Computed values

Formula, Case, Functional, Remark, "Core-level Hf 4f7/2 binding energy (from the vacuum level of the adsorbate-free surface, calibrated to one measured line) [eV]"
amorphous HfO2 with 6.7 OH per nm², "surface Hf atom (bonded to 6 O, and to O of the adsorbate; 3.3 Å below the adsorbate-free surface's top heavy atom) beside intact adsorbed tBuOH, coverage 0.84 per nm²", PBEsol ΔSCF on r²SCAN+rVV10 geometries, "its lab check passed, but had no case like this; one small patch, and a learned potential made the glass; its calibration, in a metal, may not carry over; less sure for a transition metal in a compound", 20.46